RPBE on rescaled rev-vdW-DF2 geometries predicts that substitutional Sb on one Si site 4.4 Å below the Si-terminated (112) surface of tetragonal MoSi2 (remark: the same calculation in rev-vdW-DF2 missed its lab check on pure metals) has a substitutional incorporation energy (Sb source: gaseous SbH3 minus 3/2 H2, Si sink: crystalline Si) of 0.83 eV.
HSE06 hybrid DFT gives vacant O site near the boundary between non-crystalline Al2O3 and non-crystalline In3GaZn2O8 (site in the amorphous In3GaZn2O8 film, 1.1 Å off interface 1, bonds to 1 gallium, 1 indium and 1 zinc) (remark: one site in one model; one charge is only metastable; the glass itself may hold the carrier; includes a wider rearrangement of the stack; not converged with the cell's size; a lower structure may be missing; this method missed its lab check) a (+2/+1) charge transition level above the VBM of amorphous In3GaZn2O8 of 3.16 eV, a separation between the amorphous In3GaZn2O8 conduction-band edge and the +2/+1 trap level, EC − Et of -0.89 eV, a (+2/+1) charge transition level above the VBM of amorphous Al2O3 of 2.99 eV, a separation between the amorphous Al2O3 conduction-band edge and the +2/+1 trap level, EC − Et of 2.45 eV, a (+2/0) charge transition level above the VBM of amorphous In3GaZn2O8 of 3.00 eV and a separation between the amorphous In3GaZn2O8 conduction-band edge and the +2/0 trap level, EC − Et of -0.74 eV.
transition-state theory on rev-vdW-DF2//r²SCAN+rVV10 predicts that the ligand transfer O* + SO2Cl2 → O-SO2Cl* + Cl*, which hands Cl to a top Si atom (originally bonded to 4 O) on amorphous SiO2 with 1.4 free OH per nm² (1.45 nm² cell) (remark: not checked against measurements; one patch of a glass that a learned potential made; the site is in a strained three-membered ring; the surface is metastable, as it has a lower form) has a log10 of the rate of passing over the activation barrier in s⁻¹ per available site, gas reactant at 1 Torr, 150 °C of -18.3, a log10 of the rate of passing over the activation barrier in s⁻¹ per available site, gas reactant at 1 Torr, 250 °C of -14.7, a log10 of the rate of passing over the activation barrier in s⁻¹ per available site, gas reactant at 1 Torr, 350 °C of -12.3, a log10 of the rate constant (s⁻¹) from the adsorbed state at 150 °C of -12.0, a log10 of the rate constant (s⁻¹) from the adsorbed state at 250 °C of -7.3 and a log10 of the rate constant (s⁻¹) from the adsorbed state at 350 °C of -4.2.
r2SCAN meta-GGA gives interstitial Ru in amorphous La2Si2O7 (most stable site in each amorphous cell, cell-averaged) (remark: not checked against measurements; a learned potential made the glass) a (4+/3+) charge transition level above the VBM of 1.01 eV, a (3+/2+) charge transition level above the VBM of 1.59 eV, a (2+/+) charge transition level above the VBM of 2.57 eV, a (+/0) charge transition level above the VBM of 2.83 eV and a (0/-) charge transition level above the VBM of 3.61 eV.
HSE06 on r²SCAN+rVV10 geometries gives Mg_Ga–O_N pair at the 180° (21-30) domain wall in wurtzite GaN (IDB*-type boundary kinked every 2½ cells, advancing by displacement of its kinks, defect in the 0 charge state occupying (0.333, 0.667, 0) and (-0.333, 0.333, 0) of the non-polar parent structure's cell, 87 Å² of wall per defect) (remark: not checked against measurements) a ΔE_barrier for the DW to pass the defect, overall, easier direction of 1.407 eV, an overall migration barrier of the domain wall past the defect in the harder direction of 1.440 eV and a DW migration barrier, defect-free, same wall area of 1.137 eV.
binary-encounter-Bethe (BEB) theory on Hartree-Fock orbitals with an ωB97M-V threshold predicts that gaseous RuOF (name: fluorooxoruthenium) (remark: not checked against measurements; Hartree-Fock's electronic state may differ from DFT's; a ground state's spin is unsure) has a 10 eV total electron ionisation (EI) cross-section of 0.0306 Å², a 12 eV total electron ionisation (EI) cross-section of 0.117 Å², a 15 eV total electron ionisation (EI) cross-section of 0.574 Å², a 20 eV total electron ionisation (EI) cross-section of 1.81 Å², a 30 eV total electron ionisation (EI) cross-section of 3.89 Å² and a 50 eV total electron ionisation (EI) cross-section of 5.88 Å².
r²SCAN+rVV10 on rev-vdW-DF2 geometries predicts that an ordered monolayer of the thiol C11H24OS (R-SH → RS* + H*, R = 11-hydroxyundecyl, H* on a surface anion) on (001) face of bare monoclinic WO3 (coverage 1.84 molecules nm⁻², 1 per surface cell) (remark: this kind of calculation missed its lab check; such changes were mostly too negative; protons moved, so the layer isn't quite the equation's product) has a work function change upon coating (vacuum level shift, no band bending) of -1.60 eV.
BEEF-vdW on rescaled rev-vdW-DF2 geometries gives Br-doped Rh(100) (one substitutional dopant, site 1.8 Å below the surface) (off-site relaxation of Br) (remark: the same calculation in rev-vdW-DF2 missed its lab check on pure metals; metastable, as the impurity lies over 1 eV lower away from the site) an E_f(Br_Rh) vs. HBr(g) − 0.5 H2(g) and solid Rh of 2.55 eV and a solute segregation energy (zero at the corresponding site 3.7 Å deep, negative where this site is more stable) of -0.57 eV.
B2GP-PLYP-D3(BJ)//ωB97X-D3(BJ) predicts that Cl atom elimination from BCl2(O2CH) upon gas-phase electron capture to leave the BCl(O2CH)⁻ anion (remark: not checked against measurements) has a reaction threshold energy from thermochemistry at 0 K of 3.18 eV.
HSE06 on r²SCAN geometries gives an O atom (bonded to 2 In and 3 Zn; 3.41 Å from the defect) at interstitial H (charge -1; as a hydroxyl; nearest metals Zn at 2.5 Å, Zn at 2.5 Å, Zn at 2.6 Å, Zn at 2.6 Å and In at 2.7 Å) in amorphous ternary oxide containing indium and zinc in a mole ratio of 1 to 2 (remark: such values missed their lab check; a learned potential made the glass; it may ionize in a larger cell; metals trap two of the electrons, and in HSE06 such forms are almost never as stable as charge +1) a ¹⁷O C_Q of 3.04 MHz.
r²SCAN+rVV10 predicts that the reaction OH* + Hacac → acac* + H2O (Hacac = acetylacetone (enol)) on a-TiO2 with a surface OH coverage of 4.1 per nm² (1.46 nm² supercell) (remark: one patch of a glass that a learned potential made) has a Bader charge of the reacting H atom at the transition state of 0.66 e.
r²SCAN+rVV10 predicts that a slab model of the antipolar orthorhombic Pbca ZrO2 (100) surface (free-standing, 6 cation layers) (ε∥ = -1.5% (biaxial), both faces clean, (hkl) in the 10.1 × 5.3 × 5.1 Å setting) (remark: not checked against measurements) has an average bond length d_avg in cation layer 1 from the surface (mean of both sides of the slab) of 2.089 Å, an average bond length d_avg in cation layer 2 from the surface (mean of both sides of the slab) of 2.136 Å and an average bond length d_avg in cation layer 3 from the surface (mean of both sides of the slab) of 2.142 Å.
PBEsol ΔSCF on r²SCAN+rVV10 geometries predicts that a surface O atom (bonded to 2 Ir, and to B of the adsorbate; 0.3 Å above the adsorbate-free surface's top heavy atom) beside intact adsorbed BF3 on Ir(111), with a quarter layer of O in fcc hollows (2×2) (coverage 0.98 per nm²) (remark: its lab check passed, but had no case like this; a bond of the surface opens) has an O 1s core-electron binding energy (CEBE) from EF on a scale anchored to one measured line of 530.21 eV.
r²SCAN-D4//ωB97X-D3(BJ) predicts that the gas-phase dissociative electron attachment e⁻ + OsO2F → OsOF⁻ + O (remark: not checked against measurements) has a reaction threshold energy from thermochemistry at 0 K of 3.99 eV.
r²SCAN+rVV10 predicts that Si-substituted ZrO2 with the tetragonal P42/nmc structure and an Si cation fraction of 6.25% (Zr30Si2O64 SQS supercell, one configuration, matched to the polar phase's (001) plane at -2% biaxial strain, own lowest-energy orientation) (remark: not checked against measurements) has an ε∞ (mean) of 4.98.
ωB97M-V//ωB97X-D3(BJ) predicts that gaseous CH2CH2SH has a ground-state multiplicity of 2.